r2SCAN on HSE06 geometries gives Au on In's site in bixbyite In2O3 [Ia-3] (charge +1, spin 1/2, on the In site with 6 O at a mean 2.18 Å, about Ci symmetry, nucleus: In with 6 O at 2.12 to 2.27 Å, 3.35 Å from the atom with the most spin, mean of 2 alike) (remark: this charge is never the stable one) a NQCC of ¹¹⁵In of 141 MHz and a ∫(ρ↑ − ρ↓) dV over the atom's Voronoi cell of 0.000 electrons.